DFT results

Task: estimate the HISS result for near-interfacial V_O defect with one Cl atom added, a-SiO2 on a-InGaZnO4, model #2 (d_int = 0.5 Å (in a-InGaZnO4, from interface #1)) (remark: one site in one model; includes a wider rearrangement of the stack; a lower structure may be missing; not checked against measurements).
Answer: binding energy (positive if bound) relative to a free Cl atom (Fermi level at the VBM of amorphous InGaZnO4) 0.61 eV and binding energy (positive if bound) relative to a free Cl atom (Fermi level at mid-gap of amorphous InGaZnO4) 2.38 eV